[PBE0-D3(BJ)//ωB97X-D3(BJ)] dissociative attachment of an electron to the isolated 1:1 pyridine adduct of CoCl2 to give the CoCl2⁻ anion and free pyridine, py: pyridine (remark: not checked against measurements): thermochemical threshold energy at 0 K = -1.09 eV
[harmonic transition-state theory on rev-vdW-DF2] the reaction Sc(N(CH3)2)3* → Sc(CH3NCH2)(N(CH3)2)2* + H* on Al/Sc-terminated Al3Sc(111) (remark: this method missed its lab check on barriers): log10 of the forward rate constant in s⁻¹ (200 °C) = 6.7, log10 of the forward rate constant in s⁻¹ (300 °C) = 7.8, log10 of the forward rate constant in s⁻¹ (400 °C) = 8.6, log10 of the backward rate constant in s⁻¹ (300 °C, per site at unit coverages) = 5.9, log10 of the reaction probability per collision from the gas (300 °C) = 0.0
[r2SCAN on PBEsol geometries] Rh [Fm-3m], Pd on Rh's site at the 1/2⟨110⟩ edge dislocation, Burgers vector 1/2⟨110⟩, line along ⟨112⟩, glide plane (111), one defect per 9.3 Å of line (remark: this method missed its lab check in other metals): binding energy to the dislocation (positive if they attract) = 0.25 eV
[DFT-r2SCAN] beta-silicon nitride, Si vacancy (V_Si), spin-polarized, total moment 1 μB at charge state -3 and 0 μB at charge state -4 (remark: an unsure charge correction; such values missed their lab check): emission width at 0 K (electron capture at charge -3) = 0.60 eV, emission width at 0 K (hole capture at charge -4) = 0.51 eV
[DFT-r2SCAN] amorphous InGaZnO4 (cooled at 270 K/ps), O atom (bonded to 3 In and 1 Ga; 2.74 Å from the defect) at an O vacancy holding one H (charge -1; as H on metal; the missing O was bonded to 2 In and 2 Zn; nearest metals Zn at 1.9 Å, In at 2.0 Å, In at 2.5 Å, Zn at 2.8 Å and In at 3.5 Å) (remark: not checked against measurements; a learned potential made the glass; metals trap two of the electrons, and in HSE06 such forms are almost never as stable as charge +1; includes a lasting rearrangement of the glass; without the cell's charged background, about 0.2 eV higher per unit of positive charge; with the core hole its sign may differ): initial-state O 1s binding-energy shift (relative to its element's mean in the defect-free film) = 0.80 eV, initial-state O 1s binding-energy shift (relative to the same atom without the defect) = -0.19 eV
[rev-vdW-DF2] adlayer of hfac on Cu(111), 1.41 nm² cell, hfac: hexafluoroacetylacetonate: work function (3.5 per nm²) = 5.89 eV, mean Bader charge per adsorbate (3.5 per nm²) = -0.75 e
[HSE06 on r2SCAN geometries] non-crystalline In–Ga–Zn oxide with [In]:[Ga]:[Zn] = 1:1:2, O atom (bonded to 1 Ga and 2 Zn; 2.95 Å from the defect) at interstitial H (charge -1; as a hydroxyl; nearest metals Zn at 2.4 Å, Zn at 2.4 Å, Zn at 2.5 Å, Ga at 2.8 Å and In at 3.0 Å) (remark: such values missed their lab check; a learned potential made the glass; it may ionize in a larger cell; metals trap two of the electrons, and in HSE06 such forms are almost never as stable as charge +1): quadrupole coupling C_Q of ¹⁷O = 6.35 MHz
[r2SCAN+rVV10] Al_3 cluster on the clean NiAl(110) surface, energetically best arrangement flat on the substrate: shortest Al-Al distance within the cluster = 2.66 Å, shortest distance to a surface Ni atom = 2.38 Å, net Bader charge on the cluster = 2.18 e, net Hirshfeld spin moment on the cluster = 0.0 μB, adhesion energy against the free cluster frozen in this shape (positive if bound) = 7.71 eV
[DFT-PBEsol] cubic platinum [Fm-3m], adsorbed H* on the (111) facet, unreconstructed stepped (332) surface, 12.8 Å wide terraces, close-packed B steps with triangular microfacets, one H at the terrace center every 8.3 Å parallel to the step, each bound to 2 terrace Pt: height above the unrelaxed terrace = 1.13 Å, shortest H-Pt distance = 1.76 Å
[rev-vdW-DF2] Al-terminated γ-TiAl(110) with one Al atom replaced by Hf at a depth of 5.5 Å, Miller indices in the 4-atom cell setting (remark: this method missed its lab check on pure metals): substitution energy (Hf taken from solid Hf, Al returned to solid Al) = 1.37 eV
[DFT-r2SCAN] RuSi [Pm-3m], H trapped at a vacancy of Si (remark: not checked against measurements): log10 of the vacancies per host atom needed to trap half of the H (100 °C) = -17.7, log10 of the vacancies per host atom needed to trap half of the H (400 °C) = -10.1, log10 of the vacancies per host atom needed to trap half of the H (800 °C) = -6.6
[r2SCAN ΔSCF on r2SCAN+rVV10 geometries] α-cristobalite SiO2(101) slab with 4.9 Si-bound CH3 per nm² of surface (remark: its lab check passed, but had no case like this): core-level Si 2p3/2 binding energy (interior line, about 4 Å deep, from the vacuum level, calibrated to one measured line) = 107.46 eV, core-level O 1s binding energy (interior line, about 4 Å deep, from the vacuum level, calibrated to one measured line) = 536.82 eV
[scalar-relativistic r2SCAN] pair of neutral Al and Hg atoms in vacuum, lowest state found, head-on (180° c.m. scattering), c.m. energies (remark: not checked against measurements): distance of closest approach (at 1 eV) = 2.064 Å, distance of closest approach (at 3 eV) = 1.876 Å, distance of closest approach (at 10 eV) = 1.609 Å, distance of closest approach (at 30 eV) = 1.343 Å, distance of closest approach (at 100 eV) = 1.059 Å, distance of closest approach (at 300 eV) = 0.814 Å
[ωB97M-V//PBE0-D3(BJ)] gas-phase reaction TaF2 → TaF + F (remark: a ground state's spin is unsure; spin-orbit coupling is treated only roughly): bond dissociation enthalpy at 298 K = 633.3 kJ/mol, Gibbs energy of reaction at 298 K and 1 bar = 602 kJ/mol, Gibbs energy of reaction at 500 K and 1 bar = 579 kJ/mol, Gibbs energy of reaction at 700 K and 1 bar = 555 kJ/mol
[r2SCAN + harmonic transition-state theory] vacant O site near the interface of orthorhombic-phase Hf0.5Zr0.5O2(100) on amorphous Al2O3, 0.7 Å into the amorphous Al2O3 from interface 1, total charge +2, reaction: H in the O vacancy + H on a nearby anion → the vacancy + H2 (remark: one path at one site in one model; only H's modes are counted; no tunnelling; not checked against measurements): kinetic isotope effect on the reverse rate, hydrogen over deuterium (at 125 °C) = 1.9, kinetic isotope effect on the reverse rate, hydrogen over deuterium (at 400 °C) = 1.8
[optB88-vdW//r2SCAN+rVV10] bare Ru(0001), reaction HfCp(NMe2)3 → C11H22HfN3* + H* (by C-H scission; HfCp(NMe2)3 = (cyclopentadienyl)tris(dimethylamido)hafnium) at a full inhibitor layer of N,N-dimethylaniline (bound by PhNMe2 → C8H10N* + ½ H2; 1.9 per nm²), 1.57 nm² cell (remark: not checked against measurements): transition-state energy (relative to the separated reactants) = 0.57 eV, activation barrier (from the adsorbed state) = 1.52 eV, shift of the transition-state energy by the inhibitor (inhibited less uninhibited surface, each at its best site) = 2.74 eV
[harmonic transition-state theory on rev-vdW-DF2] elementary step SiHCl2* + * → SiCl2* + H* on W(110) (remark: this method missed its lab check on barriers; further bonds break past the saddle): log10 of the forward rate constant in s⁻¹ (200 °C) = 12.7, log10 of the forward rate constant in s⁻¹ (300 °C) = 12.8, log10 of the forward rate constant in s⁻¹ (400 °C) = 13.0, log10 of the backward rate constant in s⁻¹ (300 °C, per site at unit coverages) = 10.9
[r2SCAN-D4//ωB97X-D3(BJ)] gas-phase ion-pair formation e⁻ + MgCl(SMe) → Mg(SMe)⁺ + Cl⁻ + e⁻ (remark: not checked against measurements): thermochemical threshold energy at 0 K = 8.27 eV
[DFT-r2SCAN] orthorhombic disilicon dinitride oxide [Cmc21], H in an interstitial position next to antisite O on the N sublattice (H_i–O_N), lowest-energy configuration for each charge state (remark: not checked against measurements): relaxation volume (charge 0) = 4.7 Å³, slope of the formation energy with tensile biaxial strain in the (001) plane (charge 0) = -104 meV/%, slope of the formation energy with tensile strain under uniaxial stress along [100] (charge 0) = -5 meV/%
[rev-vdW-DF2] MoO(C2H5)F3 on Mo(110) (remark: some starts fell apart, so it may be short-lived): net Bader charge on the adsorbate = -1.83 e, work function change on adsorption (one adsorbate per 1.12 nm²) = 0.02 eV, highest harmonic wavenumber of the adsorbate = 2995 cm-1
[PBEsol on HSE06 geometries] diamond cubic Si [Fd-3m], Al on Si's site next to Al on Si's site, charge -1, spin 1/2, about D3d symmetry, nucleus: Si with 3 Si at 2.34 to 2.35 Å and 1 Al at 2.40 Å, 2.4 Å from the atom with the most spin, mean of 6 alike (remark: the isotropic part lacks core polarization): isotropic ²⁹Si hyperfine coupling a = -6.21 MHz, axial ²⁹Si hyperfine coupling b (A∥ = a + 2b) = -2.87 MHz
[rev-vdW-DF2//r2SCAN+rVV10] single O atom on GaN(0001) whose outermost Ga atoms carry OH (75%) and H2O (25%), coverage of 0.95 nm⁻² (remark: not checked against measurements; the slab has an unscreened polarization field; the surface is metastable, as it has a lower form; a bond of the surface opens): adsorption energy (negative if bound) = -2.17 eV, adsorption energy (against half a free O2 molecule) = 0.91 eV
[RPBE//rev-vdW-DF2] Ti(CH3)Br3 adspecies on the Al termination of Al3Ti(110) (remark: the same calculation in rev-vdW-DF2 missed its lab check): formation energy (against Ti(s), HBr(g), CH4(g) and H2(g)) = -3.76 eV
[r2SCAN on r2SCAN+rVV10 geometries] clean m-HfO2(-111), C atom (bonded to 3 H and Ga; C-Ga 1.99 Å) of intact adsorbed GaMe3, surface coverage 0.76 nm⁻²: Bader charge of C (ground state) = -0.37 e, Bader charge of C (with the core hole, counting its charge) = -1.20 e, adsorbate's gain of Bader electrons with the core hole (which overstates the charge transfer) = 0.13
[ωB97M-V//ωB97X-D3(BJ)] gaseous CoMe2, name: dimethylcobalt: Co 3d share of the extra electron's orbital in the relaxed anion = 60 %, Co 4s share of the extra electron's orbital in the relaxed anion = 34 %, root-mean-square radius of the extra electron's orbital in the relaxed anion = 1.5 Å
[optB88-vdW//rev-vdW-DF2] Mo(NH3)Cl3/β-Mo2N(001) (mixed Mo/N termination) (remark: the same calculation in rev-vdW-DF2 missed its lab check; some starts fell apart, so it may be short-lived): formation energy (against Mo(s), HCl(g), NH3(g) and H2(g)) = -5.91 eV
[optB86b-vdW] a bilayer of H-WSTe (S-W-Te from the bottom) on WSe2 in AbA CbC stacking, sites lettered from the bottom, anions in capitals, strained to a common lattice (remark: not checked against measurements; sensitive to the choice of valence shells): energy relative to AbA BaB stacking = 12.31 meV per unit cell, interlayer spacing between the facing atomic planes = 3.123 Å
[r2SCAN with semicore states] non-crystalline In–Ga–Zn oxide with [In]:[Ga]:[Zn] = 4:2:3, O atom (bonded to 4 In at 2.19 to 2.29 Å), quenched structure 1, no defects (remark: such values missed their lab check; a learned potential made the glass): quadrupole coupling C_Q of ¹⁷O = 1.87 MHz
[DFT-PBEsol] Na-Al co-doped wurtzite ZnO with 16.7% Na and 16.7% Al on the cation sites, zero pressure, one Zn32Na8Al8O48 SQS (remark: not checked against measurements; the gap is narrow, which makes responses unsure): electromechanical coupling kt² = 7.8 %
[PBE0-D3(BJ)//ωB97X-D3(BJ)] gas-phase ion-pair dissociation e⁻ + SiCl2I2 → SiClI2⁺ + Cl⁻ + e⁻ (remark: not checked against measurements): thermochemical threshold energy at 0 K = 8.25 eV
[r2SCAN+rVV10] a 6-atom Ir cluster on bare α-Al2O3(0001), lowest heaped or upright form: shortest Ir-Ir distance within the cluster = 2.36 Å, shortest distance to a surface O atom = 2.08 Å, net Bader charge on the cluster = -0.63 e, net Hirshfeld spin moment on the cluster = 3.9 μB, adhesion energy against the free cluster frozen in this shape (positive if bound) = 8.23 eV
[ωB97M-V/C-PCM//B3LYP-D4] neutral aqueous hydrolysis of Si(OSiH3)2(OCH3)–OSiH3 (a cluster mimicking SiO2) at the Si–O bond, extra explicit H2O: 3, medium: pure water, mechanism: associative (remark: this method missed its lab check; the change with temperature is unreliable): log10 of the Eyring rate per bond in s⁻¹ (80 °C, in pure water) = -2.4, log10 of the Eyring rate per bond in s⁻¹ (160 °C, in pure water) = -1.5